Calculated properties

alpha-aluminium oxide in R-3c, potassium-on-aluminum substitution, 1×10²⁰ cm⁻³ defects in the -2 charge state, K displaced from the lattice site on relaxation, without phonon–carrier scattering by PBEsol (partly with r2SCAN force constants) + T-matrix and Boltzmann transport (remark: the same calculation in r2SCAN missed its lab check on dopants that give free carriers; the defect's scattering is probably a little low) → mode-averaged phonon-defect scattering rate at ν = 2 THz 1.2 ns⁻¹, mode-averaged phonon-defect scattering rate at ν = 3 THz 7.4 ns⁻¹, mode-averaged phonon-defect scattering rate at ν = 4 THz 80 ns⁻¹, mode-averaged phonon-defect scattering rate at ν = 6 THz 190 ns⁻¹, mode-averaged phonon-defect scattering rate at ν = 8 THz 170 ns⁻¹, mode-averaged phonon-defect scattering rate at ν = 12 THz 230 ns⁻¹
monoanion [Si(C2H2O3)(OH)3]⁻ in water solution, trigonal bipyramidal, singlet, ligand bound by 1 alcohol O and 1 carboxyl O; ligand, in any protonation state: glycolate by ωB97M-V/SMD//B3LYP-D4 with no outer waters → HOMO energy level (E_HOMO) -9.943 eV, ε_LUMO (orbital may be diffuse) 0.818 eV, Gibbs energy of solvation in a continuum solvent -265.8 kJ mol⁻¹, dipole moment relative to the centre of mass 2.82 D
GaN(0001), with NH2 on three in four of the top Ga atoms and NH3 on the rest, after replacing 2.9 NH2 per nm² by F, removal of one surface atom as GaF3(g), 1.05 nm² cell by RPBE//r2SCAN+rVV10 (remark: not checked against measurements; an upper bound; the polar slab has an unscreened field) → ΔE_rem (minimum over sites found, any ligands supplied by the surface) 6.68 eV
YRuB2 in Pnma, r2SCAN structure, axes b < a < c by HSE06 + Boltzmann transport with a constant mean free path (remark: the same calculation in r2SCAN missed its lab check) → 295 K ordinary Hall coeff. (low field, B along a, − for electrons, + for holes) 3.89 ×10⁻¹⁰ m³/C, initial slope dρ_H/dB of the ordinary Hall resistivity for B ∥ b at 295 K (negative if electron-like) 8.54 ×10⁻¹⁰ m³/C, ordinary Hall coefficient R_0 in the low-field limit (T = 295 K, H ∥ c, negative for electrons) 4.96 ×10⁻¹⁰ m³/C, 295 K ordinary Hall coeff. (low field, avg. over directions, − for electrons, + for holes) 5.80 ×10⁻¹⁰ m³/C
α-cristobalite SiO2(101) with 4.9 single silanols per nm², etch step (*O)3SiF + SF4(g) → (*O)2SiF2 + *OSF3 (SF4 breaking the Si-O back bond), 1.63 nm² cell by transition-state theory on HSE06-D3(BJ)//r2SCAN+rVV10 (remark: r2SCAN+rVV10 missed its lab check on barriers) → base-10 logarithm of the reaction rate in s⁻¹ per unoccupied site, starting from the gaseous reactant at 1 Torr and 25 °C -16.0, base-10 logarithm of the reaction rate in s⁻¹ per unoccupied site, starting from the gaseous reactant at 1 Torr and 250 °C -8.9, base-10 logarithm of the reaction rate in s⁻¹ per unoccupied site, starting from the gaseous reactant at 1 Torr and 600 °C -5.0, log10 of the elementary-step rate constant in s⁻¹ from the adsorbed state at T = 25 °C -12.7, log10 of the elementary-step rate constant in s⁻¹ from the adsorbed state at T = 250 °C -2.3, log10 of the elementary-step rate constant in s⁻¹ from the adsorbed state at T = 600 °C 3.3
triclinic Ta6S (tantalum sulfide) in P-1, DFT-r2SCAN optimised structure, a_0 < c_0 < b_0 by GGA-PBEsol → average carrier speed at the Fermi level 2.41 ×10⁵ m/s
gaseous MoO2Et, name: ethyldioxomolybdenum by binary-encounter-Bethe (BEB) theory on Hartree-Fock orbitals with an ωB97M-V threshold (remark: not checked against measurements; Hartree-Fock's electronic state may differ from DFT's) → total electron-impact ionization cross section at 70 eV 11.6 Å², total electron-impact ionization cross section at 100 eV 11.7 Å², total electron-impact ionization cross section at 200 eV 9.80 Å², total electron-impact ionization cross section at 500 eV 5.99 Å², total electron-impact ionization cross section at 1000 eV 3.69 Å²
interstitial Y atom in amorphous hydrogenated silicon carbonitride, a-SiCN:H, containing 39 at.% H, charge state +2, E_F at midgap, averaged over the lowest-energy site of each cell by r²SCAN (remark: not checked against measurements; the glass is a bond-switching model; charge or spin leaves the guest in some cells; the glass settled further in some cells) → solution energy relative to bulk Y 1.51 eV, insertion energy relative to an isolated Y atom -2.60 eV